compound & space group & system & method & remark & result \\
\hline
SiC & P3m1 & Li substituting for Si (site 5 of 5), 1 in 35 & DFT (PBEsol) & - & net spin moment of the cell 3 μB; largest spin moment on one atom 0.330 μB \\
RbHgSbSe$_{3}$ & No. 14 & In incorporated on the Hg sublattice (InHg), 1/4 substitution & DFT (PBEsol) & doubtful: the k-mesh, or the interpolation on it, may be too coarse & substitution energy -0.12 eV \\
LaPdAgSn$_{2}$(100) slab & No. 129 & 4.6 Å thick layer & r2SCAN meta-GGA & - & surface energy 0.96 J/m² \\
Sc$_{3}$Co$_{2}$Zn$_{3}$ & No. 189 & neutral vacancy on the Zn sublattice (VZn), 24-atom supercell & r2SCAN meta-GGA & - & density of states within about 0.4 eV of the Fermi level 0.715 states/eV per atom \\
Hf$_{3}$N$_{2}$(10$\bar{1}$1) slab & No. 167 & 6.8 Å thick layer & DFT (PBEsol) & - & work function 3.16 eV \\
Ag$_{2}$CuVTe$_{4}$ & No. 111 & - & HSE06 hybrid DFT & - & calculated band gap 1.20 eV \\
Zr$_{2}$PdZn$_{2}$ & No. 127 & neutral Zn on the Pd site (ZnPd), 30-atom supercell & r2SCAN+SOC & - & density of states within about 0.4 eV of the Fermi level 0.692 states/eV per atom \\
La$_{6}$GeTe$_{3}$S$_{2}$(010) slab & No. 12 & 12.9 Å thick layer & r2SCAN meta-GGA & - & work function 2.44 eV \\